formula & case & functional & remark & result \\
\hline
substrate-free HfO$_{2}$ film with a thickness of 6 cation layers, cut parallel to the (110) plane of the polar Pca21 crystal & polar axis ∥ c, adsorbate-free & one-shot HSE06 on r²SCAN+rVV10 orbitals and geometries & not checked against measurements; the k-mesh can miss a band edge & ionization energy averaged over both surfaces 6.64 eV; χ (mean of both faces) 1.41 eV; theoretical bandgap energy (counting any surface states) 5.23 eV \\
Si0.5Ge0.5(100), with OH on each dimer's Si and H on its Ge, on alternate sides of the row & aniline adsorbed, 1.22 nm² cell & r²SCAN+rVV10 & not checked against measurements; one random arrangement of the alloy & molecular E$_{ads}$, negative for exothermic adsorption -0.76 eV \\
formation of the NH$_{2}$⁺/CoCl$_{2}$⁻ ion pair in electron collisions with free CoCl$_{2}$(NH$_{2}$) molecules & - & PBE0-D3(BJ)//ωB97X-D3(BJ) & not checked against measurements & thermochemical reaction threshold ΔE(0 K) 10.16 eV \\
amorphous Ga-Zn oxide (Ga:Zn = 1:5) & O atom (bonded to 1 Ga and 2 Zn; to 1 Ga and 3 Zn without the defect; 3.63 Å from the defect) at interstitial H (charge +1; as a hydroxyl; nearest metals Zn at 2.3 Å, Zn at 2.4 Å, Zn at 2.5 Å, Zn at 2.7 Å and Zn at 2.7 Å) & r²SCAN & not checked against measurements; a learned potential made the glass; includes a lasting rearrangement of the glass; without the cell's charged background, about 0.2 eV higher per unit of positive charge; with the core hole its sign may differ & initial-state contribution to the O 1s binding energy shift from the average over O atoms in the defect-free film -0.20 eV; initial-state oxygen 1s core-electron binding energy minus that of the same atom without the defect -0.51 eV \\